{"formula": "cubic Ba2BiTaO6", "sg": "#225", "xc": "DFT (r2SCAN)", "volume per atom [Å³/atom]": 15.9}
{"formula": "NiAs-type titanium monoarsenide", "xc": "DFT (r2SCAN)", "volume per atom [Å³/atom]": 17.6}
{"formula": "La2SeSPo", "sg": "Cm", "xc": "DFT (r2SCAN)", "volume per atom [Å³/atom]": 32.7}
{"formula": "Cd3Sc3As3SeS2", "sg": "Cm", "xc": "DFT (r2SCAN)", "volume per atom [Å³/atom]": 27.4}
{"formula": "tetragonal SrCaMnSeO6", "sg": "#82", "xc": "DFT (r2SCAN)", "remark": "not the ground state", "volume per atom [Å³/atom]": 11.5}
{"formula": "trigonal InGaPAs", "sg": "#156", "xc": "GFN1-xTB (tight binding)", "volume per atom [Å³/atom]": 24.5}
{"formula": "MoV4", "sg": "I4/m", "xc": "DFT (PBEsol)", "volume per atom [Å³/atom]": 13.4}
{"formula": "monoclinic Li2MoOF5", "sg": "#8", "xc": "PET-OMat-S (machine-learned potential)", "volume per atom [Å³/atom]": 11.2}
{"formula": "LaPdP", "sg": "P63/mmc", "xc": "DFT (r2SCAN)", "volume per atom [Å³/atom]": 21.1}
{"formula": "perovskite Ti3AlC", "case": "ε_biax = +2.4% in the (001) plane", "xc": "DFT-LDA", "volume per atom [Å³/atom]": 14.4}
{"formula": "trigonal NaRhS2", "sg": "#164", "case": "-1% [11-20] uniaxial strain", "xc": "r2SCAN+D3(BJ)-ATM", "volume per atom [Å³/atom]": 17.4}
{"formula": "tetragonal PdFeOTe", "sg": "#129", "xc": "hybrid DFT (HSE06)", "remark": "doubtful: it relaxed to a cell whose proportions differ from the given one's by over 8%", "volume per atom [Å³/atom]": 17.3}